Computed values

Formula  Space group  Case  Functional  Near-Fermi-level density of states (DOS, window half-width ≈ 0.2 eV) [states/eV per atom]
NiCoSn<sub>4</sub>  I422  -  HSE06  0.357
HfPd<sub>5</sub>Al<sub>4</sub>  P4/mmm  -  LDA (VWN)  0.506
CdPt<sub>4</sub>PdSb  P4/mmm  -  r2SCAN  0.353
WOI<sub>3</sub>  C2/m  at the lattice parameters of WOBr<sub>3</sub>  rev-vdW-DF2  0.775